We ran vdW-DF3-opt2 on orthorhombic ordered Cd0.5Zn0.5S0.75Se0.25 (Amm2, #38) (remark: doubtful: it includes the strain energy of another functional's geometry) and found that its ΔHf is -0.76 eV/atom.
When AgIn2AsSe2 (I-4m2) is calculated with optB88-vdW, the compression modulus is 46 GPa.